DFT results

Crystal & Symmetry & Case & Functional & Remark & Result \\
\hline
cubic Sc2O3 & Ia-3 & interstitial H next to interstitial H & PBE0 & - & association energy ((H$_{\mathrm{i}}$-H$_{\mathrm{i}}$)$^{2+}$ formed from H$_{\mathrm{i}}^{1+}$ + H$_{\mathrm{i}}^{1+}$, energy cost of separating the pair) -0.21 eV; association energy ((H$_{\mathrm{i}}$-H$_{\mathrm{i}}$)$^{0}$ formed from H$_{\mathrm{i}}^{1-}$ + H$_{\mathrm{i}}^{1+}$, energy cost of separating the pair) 0.48 eV; association energy ((H$_{\mathrm{i}}$-H$_{\mathrm{i}}$)$^{2-}$ formed from H$_{\mathrm{i}}^{1-}$ + H$_{\mathrm{i}}^{1-}$, energy cost of separating the pair) -0.11 eV \\
quartz (silicon(IV) oxide) & P3$_{2}$21 & Cu–C defect pair (Cu$_{\mathrm{i}}$–C$_{\mathrm{O}}$) & PBE0 & the host may rearrange around C_O–Cu_i(-3); C_O–Cu_i(-3) may not be converged; the host may rearrange around Cu_i(-1) & association energy ((C$_{\mathrm{O}}$-Cu$_{\mathrm{i}}$)$^{3-}$ formed from C$_{\mathrm{O}}^{2-}$ + Cu$_{\mathrm{i}}^{1-}$, energy cost of separating the pair) 0.16 eV \\
monoclinic hafnium(IV) oxide & P2$_{1}$/c & S–N defect pair (SO–NO) & hybrid DFT (HSE06) & N_O–S_O(+7) has rearranged away from the named sites; N_O–S_O(+7) may not be converged; the host may rearrange around N_O(+3); a level of N_O–S_O may be missing & association energy ((N$_{\mathrm{O}}$-S$_{\mathrm{O}}$)$^{7+}$ formed from N$_{\mathrm{O}}^{3+}$ + S$_{\mathrm{O}}^{4+}$, energy cost of separating the pair) 1.21 eV \\
wurtzite gallium mononitride & - & F–Sc defect pair (F$_{\mathrm{i}}$–Sc$_{\mathrm{Ga}}$) & DFT (r2SCAN) & Sc_Ga–F_i(+1) can rearrange into a lower defect; Sc_Ga–F_i can rearrange into a lower defect; the host may rearrange around Sc_Ga–F_i(+1); F_i can rearrange into a lower defect & association energy ((Sc$_{\mathrm{Ga}}$-F$_{\mathrm{i}}$)$^{1+}$ formed from Sc$_{\mathrm{Ga}}^{0}$ + F$_{\mathrm{i}}^{1+}$, energy cost of separating the pair) 0.46 eV \\
beta-Ga2O3 & C2/m & Li on Ga's site next to interstitial H & DFT (r2SCAN) & - & association energy ((Li$_{\mathrm{Ga}}$-H$_{\mathrm{i}}$)$^{1+}$ formed from Li$_{\mathrm{Ga}}^{0}$ + H$_{\mathrm{i}}^{1+}$, energy cost of separating the pair) 0.88 eV; association energy ((Li$_{\mathrm{Ga}}$-H$_{\mathrm{i}}$)$^{0}$ formed from Li$_{\mathrm{Ga}}^{1-}$ + H$_{\mathrm{i}}^{1+}$, energy cost of separating the pair) 1.16 eV; association energy ((Li$_{\mathrm{Ga}}$-H$_{\mathrm{i}}$)$^{1-}$ formed from Li$_{\mathrm{Ga}}^{2-}$ + H$_{\mathrm{i}}^{1+}$, energy cost of separating the pair) 1.40 eV \\
sapphire (aluminum(III) oxide) & - & H–vacancy defect pair (H$_{\mathrm{i}}$–V$_{\mathrm{Al}}$) & PBE0 & the host may rearrange around v_Al–H_i(+2); the host may rearrange around v_Al(+1); v_Al can rearrange into a lower defect & association energy ((V$_{\mathrm{Al}}$-H$_{\mathrm{i}}$)$^{2+}$ formed from V$_{\mathrm{Al}}^{1+}$ + H$_{\mathrm{i}}^{1+}$, energy cost of separating the pair) 1.46 eV \\
monoclinic zirconium(IV) oxide & - & H–Ca defect pair (H$_{\mathrm{i}}$–Ca$_{\mathrm{Zr}}$) & PBE0 & - & association energy ((Ca$_{\mathrm{Zr}}$-H$_{\mathrm{i}}$)$^{1-}$ formed from Ca$_{\mathrm{Zr}}^{2-}$ + H$_{\mathrm{i}}^{1+}$, energy cost of separating the pair) 0.74 eV; association energy ((Ca$_{\mathrm{Zr}}$-H$_{\mathrm{i}}$)$^{3-}$ formed from Ca$_{\mathrm{Zr}}^{2-}$ + H$_{\mathrm{i}}^{1-}$, energy cost of separating the pair) -0.18 eV \\
hexagonal lanthanum sesquioxide & - & H–H defect pair (H$_{\mathrm{i}}$–H$_{\mathrm{i}}$) & PBE0 & - & association energy ((H$_{\mathrm{i}}$-H$_{\mathrm{i}}$)$^{2+}$ formed from H$_{\mathrm{i}}^{1+}$ + H$_{\mathrm{i}}^{1+}$, energy cost of separating the pair) 0.18 eV; association energy ((H$_{\mathrm{i}}$-H$_{\mathrm{i}}$)$^{0}$ formed from H$_{\mathrm{i}}^{1-}$ + H$_{\mathrm{i}}^{1+}$, energy cost of separating the pair) 0.52 eV; association energy ((H$_{\mathrm{i}}$-H$_{\mathrm{i}}$)$^{2-}$ formed from H$_{\mathrm{i}}^{1-}$ + H$_{\mathrm{i}}^{1-}$, energy cost of separating the pair) -0.12 eV \\
monoclinic ordered Hf$_{0.5}$Zr$_{0.5}$O$_{2}$ & Pc & vacancy–Ta defect pair (VO–TaHf), an ordered alloy & DFT (r2SCAN) & some electrons of Ta_Hf–v_O(-5) may be the host's own; Ta_Hf–v_O(-5) may not be converged; some electrons of Ta_Hf(-3) may be the host's own & association energy ((Ta$_{\mathrm{Hf}}$-V$_{\mathrm{O}}$)$^{5-}$ formed from Ta$_{\mathrm{Hf}}^{3-}$ + V$_{\mathrm{O}}^{2-}$, energy cost of separating the pair) 0.58 eV \\
c-diindium trioxide & - & Ge–C defect pair (GeIn–CO) & hybrid DFT (HSE06) & - & association energy ((C$_{\mathrm{O}}$-Ge$_{\mathrm{In}}$)$^{3+}$ formed from C$_{\mathrm{O}}^{2+}$ + Ge$_{\mathrm{In}}^{1+}$, energy cost of separating the pair) 1.00 eV \\
4H-carborundum & P6$_{3}$mc & P–Al defect pair (PC–AlSi) & hybrid DFT (HSE06) & - & association energy (p-type limit, E$_{F}$ = E$_{v}$, energy cost of separating the pair) 0.32 eV; association energy (E$_{F}$ = E$_{v}$ + E$_{g}$/2, energy cost of separating the pair) 0.49 eV; association energy (n-type limit, E$_{F}$ = E$_{c}$, energy cost of separating the pair) 0.49 eV; association energy (neutral defects, energy cost of separating the pair) 3.46 eV \\